Simulation summary

Formula; System; Functional; Zero-point correction to the activation barrier (from the adsorbed state) [eV]; Zero-point correction to the transition-state energy (relative to the separated reactants) [eV]; Zero-point correction to the adsorption energy before reaction [eV]; Zero-point correction to the reaction energy (from the separated reactants to the product) [eV]
Si(100)-(2×1):H with one H on each dimer atom; etch step Br2(g) → Br (on its neighbour Si) + Br (on the site's own Si), with the surface's Si-Si parted (the first reaction of Br2 near the Si-Si back bond of (*Si)2(*SiH)SiH), 1.18 nm² surface cell; r2SCAN+rVV10; 0.01; 0.00; 0; 0.04